First-principles data

When HfZr2PtSe8 [Pm] is calculated with HSE06+D3(BJ) (remark: doubtful: it includes the strain energy of another functional's geometry), the ΔE relative to the P2/m configuration is -2.821 meV atom⁻¹.

We ran RPA@PBEsol on Cr2TaNbC4 [Cmmm] (remark: doubtful: it includes the strain energy of another functional's geometry) and found that its ΔE relative to the P2/m configuration is 32.18 meV atom⁻¹.

We ran PET-MAD-S 1.6 (machine-learned potential) on BiSnAg2Te4 [Imma] (Imma order with 46% unlike pairs) and found that its ΔE relative to the P2/m configuration is 0.085 meV atom⁻¹.

When Ba2SrCaS4 [P-1] is calculated with DFT (PBEsol), the ΔE relative to the P2/m configuration is 19.48 meV atom⁻¹.

When ZrHfCd2N4 [Imma] (Imma order with 62% unlike pairs) is calculated with HSE06 hybrid DFT (remark: doubtful: it includes the strain energy of another functional's geometry), the ΔE relative to the P2/m configuration is 124.4 meV atom⁻¹.

We ran r2SCAN meta-GGA on Ba4GeTeIBr [Imma] (Imma order with 100% unlike pairs) and found that its ΔE relative to the P2/m configuration is 4.251 meV atom⁻¹.

When Pb2CaSrTe4 [Imma] (Imma order with 46% unlike pairs) is calculated with HSEsol (remark: doubtful: it includes the strain energy of another functional's geometry), the ΔE relative to the P2/m configuration is 0.025 meV atom⁻¹.

We ran r2SCAN meta-GGA on Pb4SSe2Te [Cmmm] and found that its ΔE relative to the P2/m configuration is -15.46 meV atom⁻¹.

When SnCaCs2O4 [P1] is calculated with HSE06 hybrid DFT, the ΔE relative to the P2/m configuration is -0.297 meV atom⁻¹.

When PdNiMgSrSi2 [Cm] is calculated with PET-OMat-S (machine-learned potential), the ΔE relative to the P2/m configuration is 11.29 meV atom⁻¹.

When ScCdMgN [Pm] (Pm order with 33% unlike pairs) is calculated with PET-OMAD-S (machine-learned potential), the ΔE relative to the P2/m configuration is -4.594 meV atom⁻¹.

We ran r2SCAN meta-GGA on CrV2TiN4 [Cmmm] (remark: doubtful: it includes the strain energy of another functional's geometry) and found that its ΔE relative to the P2/m configuration is 58.40 meV atom⁻¹.

We ran PET-OMat-S (machine-learned potential) on HgSn2PbSe4 [Imma] (Imma order with 46% unlike pairs) and found that its ΔE relative to the P2/m configuration is -0.013 meV atom⁻¹.

When YLiI4 [C2/m] is calculated with DFT-LDA (remark: doubtful: it includes the strain energy of another functional's geometry), the ΔE relative to the P2/m configuration is 43.04 meV atom⁻¹.

We ran PET-OMAD-S (machine-learned potential) on Y4SiGeTe2 [Cmmm] and found that its ΔE relative to the P2/m configuration is 84.97 meV atom⁻¹.

We ran DFT-LDA on Y4SiPTeSe [Imma] (C2/m order with 100% unlike pairs) (remark: doubtful: it includes the strain energy of another functional's geometry) and found that its ΔE relative to the P2/m configuration is 71.58 meV atom⁻¹.

We ran DFT (PBEsol) on InLaCa2S4 [Imma] (Imma order with 62% unlike pairs) and found that its ΔE relative to the P2/m configuration is 8.228 meV atom⁻¹.

We ran WC on BaSrCdLaTe4 [Imma] (Imma order with 50% unlike pairs) (remark: doubtful: it includes the strain energy of another functional's geometry) and found that its ΔE relative to the P2/m configuration is 1.285 meV atom⁻¹.

When Y4AsSb2Se [Cmmm] is calculated with HISS (remark: doubtful: it includes the strain energy of another functional's geometry), the ΔE relative to the P2/m configuration is 12.99 meV atom⁻¹.

When La4GeAsSe2 [Imma] (Imma order with 62% unlike pairs) is calculated with MS-PBEl (remark: doubtful: it includes the strain energy of another functional's geometry), the ΔE relative to the P2/m configuration is 4.770 meV atom⁻¹.

We ran r2SCAN+SOC on La4Ge2SSe [Imma] (Imma order with 62% unlike pairs) (remark: doubtful: it includes the strain energy of another functional's geometry) and found that its ΔE relative to the P2/m configuration is -7.301 meV atom⁻¹.

When La4GeP2Se [P-1] is calculated with SG4 (remark: doubtful: it includes the strain energy of another functional's geometry), the ΔE relative to the P2/m configuration is 13.44 meV atom⁻¹.

When AlSnGaNi2 [Cm] is calculated with HSE06 hybrid DFT (remark: doubtful: it includes the strain energy of another functional's geometry), the ΔE relative to the P2/m configuration is -12.83 meV atom⁻¹.

When Li2YScTe4 [Imma] is calculated with BLYP (remark: doubtful: it includes the strain energy of another functional's geometry), the ΔE relative to the P2/m configuration is -0.054 meV atom⁻¹.